Calculated properties

Formula; Method; Remark; Formation energy with CH4(g) and H2(g) as reference states [eV]
Cp adsorbed on Co/Si-terminated CoSi2(110); r2SCAN+rVV10//rev-vdW-DF2; the same calculation in rev-vdW-DF2 missed its lab check; 5.46